A gain peak (mostly the antisymmetric deformation of CH3 bonded to Si) in the infrared difference spectrum (after less before, reacting groups only, field normal to the surface, 20 cm-1 line width) of the step O-H* + SiMe3(NMe2) → O-SiMe3* + HNMe2 on amorphous InGaZnO4 with 6.9 OH/nm² (1.2 nm² cell) was studied in r²SCAN+rVV10 (remark: such values missed their lab check in r2SCAN+rVV10; one small patch, and a learned potential made the glass; the product may have lower forms), where its harmonic vibrational frequency equals 1448 cm^-1.